Computed values

Compound  Symmetry  System  Functional  Remark  Result
low-density non-crystalline InGaZnO4 (mass density 5.24 g/cm³)  -  O atom (bonded to 1 In and 2 Ga; 2.87 Å from the defect) at an O vacancy (charge 0; the missing O was bonded to 2 Ga and 1 Zn; nearest metals Ga at 1.3 Å, Ga at 1.5 Å, Zn at 3.1 Å, Ga at 3.9 Å and In at 3.9 Å)  r2SCAN  such values missed their lab check; a learned potential made the glass  quadrupole coupling C_Q of ¹⁷O 5.08 MHz; field-gradient asymmetry η 0.25
antipolar orthorhombic (Pbca) ZrO2 with Ti on 12.5% of the cation sites  -  clamped to the polar phase's (111) plane at -2% biaxial strain, in its own lowest orientation, one quasi-random Zr28Ti4O64 cell  r2SCAN  not checked against measurements  energy relative to the polar Pca21 film -11.5 meV per formula unit
the gas-phase dissociation W(PF3)4 → W(PF3)3 + PF3  -  -  r2SCAN-D4//ωB97X-D3(BJ)  not checked against measurements  bond dissociation energy at 0 K 1.91 eV
gaseous AsF2Cl  -  name: chlorodifluoroarsine  binary-encounter-Bethe (BEB) theory on G0W0 levels//ωB97X-D3(BJ)  not checked against measurements  total electron-impact ionization cross section at 12 eV 0.00742 Å²; total electron-impact ionization cross section at 15 eV 0.608 Å²; total electron-impact ionization cross section at 20 eV 2.27 Å²; total electron-impact ionization cross section at 30 eV 5.04 Å²; total electron-impact ionization cross section at 50 eV 7.63 Å²; total electron-impact ionization cross section at 70 eV 8.43 Å²
N1 Ta1  #187  Mg_Ta defect, chemical-potential range limited by precipitation of the pure elements or by vacancies forming spontaneously, without other compounds as competing phases  optB86b-vdW on r2SCAN geometries  not checked against measurements  solution energy (Ta-rich, Mg from bulk Mg) 2.37 eV; solution energy (N-rich, Mg from bulk Mg) -0.30 eV
ordered Ga0.25Al0.75P  #215  H_P defect, alloy with an ordered atomic arrangement  r2SCAN with HSE06 band edges  -  zero phonon line (hole capture at charge +1) 1.16 eV; relaxation energy (hole capture at charge +1) 0.64 eV; mean phonon energy (hole capture at charge +1) 38 meV; lower bound on the Huang Rhys factor (hole capture at charge +1) 16.9; classical barrier to nonradiative capture (hole capture at charge +1) 0.10 eV; emission width at 300 K (hole capture at charge +1) 0.46 eV
substitutional F on the O site in amorphous In-Ga-O (In:Ga = 1:5)  -  -  DD-PBE0  a learned potential made the glass; not checked against measurements  standard deviation over sites of the Fermi level, counted upwards from the conduction band minimum, at which the ion takes two electrons and parts into a neutral O vacancy and a distant ion (charge +1) 0.22 eV
free-standing HfO2 slab (parent phase: polar orthorhombic Pca21, orientation: (101), cation layers: 8)  -  polar axis: c, surface substitution: one O by 2 Cl, substitutions per face: 1, cell area: 36 Å²  r2SCAN on r2SCAN+rVV10 geometries  not checked against measurements; includes the effect of the field from its faces' net charge; it may have no barrier to the lower form; only metastable  excess energy per surface area (mean of both faces, relative to the crystal and free HCl and H2O at 0 K) 0.906 J/m²; energy relative to the bulk monoclinic (P21/c) phase and free HCl and H2O at 0 K 318.9 meV per cation